With DFT-HSE06, we obtain for V_O close to the interface in SiO2/Si(001) model 3 (5.6 Å deep in the a-SiO2 layer measured from interface 1, bonded to 2 Si) (remark: one site in one model; this method missed its lab check) an isotropic Si-29 hyperfine coupling of the atom with the most spin (charge state +1) of -1127.7 MHz.